DFT results

According to r²SCAN on HSE06 geometries, Hf on Zr's site next to interstitial O in monoclinic ZrO2 (space group P21/c) (charge -1, spin 1/2, about C1 symmetry, nucleus: Zr with 8 O at 2.07 to 2.36 Å, 2.21 Å from the atom with the most spin) (remark: this charge is never the stable one; the isotropic part lacks core polarization; in a test radical the isotropic part was over 25% off the all-electron value) has a Zr-91 spin-dipolar hyperfine constant A_dip (A∥ = A_iso + 2A_dip) of 0.46 MHz.